Calculated properties

Calculations on an O vacancy plus H close to the interface between monoclinic-phase HfO$_2$(001) and amorphous SiO$_2$ (1.5 Å from interface 1, on the monoclinic HfO$_2$ side) with DFT-r2SCAN (remark: one site in one model; the passivant doesn't stay bonded at the defect; the defect moves or rebonds away from this site; its depth differs with its charge; the same calculation in HSE06 missed its lab check) yield a (+3/+1) charge transition level above the VBM of monoclinic HfO$_2$ of 2.30 eV.